formula & method & remark & log10 of the forward rate constant in s⁻¹ (200 °C, per site at unit coverages) & log10 of the forward rate constant in s⁻¹ (300 °C, per site at unit coverages) & log10 of the forward rate constant in s⁻¹ (400 °C, per site at unit coverages) & log10 of the backward rate constant in s⁻¹ (300 °C, per site at unit coverages) \\
\hline
surface reaction CH$_2$C(CH)CH$_2$(ads) + O(ads) → CH$_2$C(C)CH$_2$(ads) + OH(ads) on Ru(10$\bar{1}$5) & harmonic transition-state theory on RPBE//rev-vdW-DF2 & - & -4.0 & -1.0 & 1.1 & -4.6 \\
surface reaction CHC(ads) + O(ads) → C2(ads) + OH(ads) on Mo(110) & harmonic transition-state theory on optB88-vdW//rev-vdW-DF2 & the same calculation in rev-vdW-DF2 missed its lab check on barriers & -4.5 & -1.4 & 0.8 & 7.1 \\